Computed values

Calculations on MgHg3Te4 (P-43m) with PET-OMAD-S (machine-learned potential) yield a GH of 8.08 GPa, a Hill Young's modulus EH of 22.58 GPa, a C11 of 41.49 GPa, a C12 of 33.72 GPa, a C44 of 13.15 GPa and an isotropic Poisson ratio (VRH) of 0.396.
Calculations on monoclinic OS7Sc4 (Cm) with SevenNet-0 (machine-learned potential) (remark: doubtful: it relaxed to a cell whose proportions differ from the given one's by over 8%) yield a GH of 19.49 GPa, a Hill Young's modulus EH of 53.58 GPa, a Γ-point frequency of the computational cell's topmost phonon branch of 545.3 1/cm, a mixing energy relative to ScO2 and ScS2 in the C2/m structure of 70.17 meV atom⁻¹, an isotropic Poisson ratio (VRH) of 0.374 and a speed of sound (longitudinal, polycrystalline) of 5.619 km s⁻¹.
Calculations on monoclinic GaIn3SSeTe2 (Cm) with PET-OMat-S+D3(BJ) (machine-learned potential) yield a GH of 11.99 GPa, a Hill Young's modulus EH of 30.84 GPa, a Γ-point frequency of the computational cell's topmost phonon branch of 271.9 1/cm, a mixing energy relative to In3GaTe2Se2 and In3GaTe2S2 in the Cm structure of -1.375 meV atom⁻¹ and an isotropic Poisson ratio (VRH) of 0.286.
Calculations on monoclinic Cl2FSrTl (P2_1/m) with rVV10 yield a GH of 8.05 GPa, a Hill Young's modulus EH of 21.52 GPa and an isotropic Poisson ratio (VRH) of 0.337.
With PET-OMat-S (machine-learned potential), we obtain for orthorhombic PdRb2SeTe (Imm2) a GH of 9.61 GPa, a Hill Young's modulus EH of 25.32 GPa, an isotropic Poisson ratio (VRH) of 0.317, a speed of sound (longitudinal, polycrystalline) of 2.736 km s⁻¹, a polycrystalline shear wave velocity of 1.415 km s⁻¹ and an elastic-constant Debye temperature TD of 146.3 K.
Calculations on orthorhombic K3NaO2Rb2Te (Pmm2) with DFT (PBEsol) yield a GH of 8.46 GPa, a Hill Young's modulus EH of 22.25 GPa, an isotropic Poisson ratio (VRH) of 0.315, a speed of sound (longitudinal, polycrystalline) of 3.412 km s⁻¹ and a polycrystalline shear wave velocity of 1.772 km s⁻¹.
Calculations on rhombohedral Al2SSe (R3m) with DFT (PBEsol) yield a GH of 19.40 GPa, a Hill Young's modulus EH of 47.65 GPa, a C11 of 107.4 GPa, a C12 of 27.91 GPa, a C13 of 7.25 GPa and a C33 of 26.94 GPa.
With PET-OMAD-S (machine-learned potential), we obtain for PdSnS2 (R-3m) a GH of 34.92 GPa, a Hill Young's modulus EH of 93.56 GPa, a C11 of 140.7 GPa, a C12 of 77.01 GPa, a C13 of 78.74 GPa and a C33 of 124.8 GPa.